Simulation summary

| Formula | Space group | System | Method | Remark | Result |
|---|---|---|---|---|---|
| TaLaO4 | Pbca | -1.2% isotropic strain within the (001) plane | DD-r²SCANH | - | computed E_gap 4.9 eV |
| TaTi2C | P6_3/mmc | - | r2SCAN | - | density of states within about 0.2 eV of the Fermi energy 0.865 states/eV per atom |
| RhAgTl2Cl6 | Fm-3m | - | SCAN | doubtful | reciprocal of the direction-averaged inverse hole effective mass 2.140 mₑ |
| WCu3 | Fm-3m | -3.6% biaxial strain in the (001) plane, other dimensions held | PBEsol | - | density of states within about 0.2 eV of the Fermi energy 0.539 states/eV per atom; avg. Fermi velocity v_F 3.666 10⁵ m/s; E_strain 49.50 meV per atom; mean in-plane stress σ_∥ (positive = tensile) -18.89 GPa |
| PdSi3P4 | I-42m | - | r2SCAN | - | lattice constant a 5.259 Å; lattice parameter c 10.53 Å; density 3.588 g/cm³; mean nearest-neighbor separation 2.261 Å |
| Cd2PdPt3Y2 | P3m1 | - | r2SCAN | - | C33 177.1 GPa; C44 36.87 GPa; Poisson's ratio (Hill) 0.355; polycrystalline longitudinal sound velocity 3.934 km/s; polycrystalline shear wave velocity 1.865 km/s; Debye temperature from elastic constants 230.0 K |
| Pd2CrO6 | C2/m | magnetic moments reversed on every other (010) plane | r²SCAN+rVV10 | - | maximum local spin moment 2.214 μ_B; E − E(FM start) -7.19 meV per Cr atom |
| C5H3I2N | Fmm2 | - | BEEF-vdW | - | computed E_gap 3.2 eV |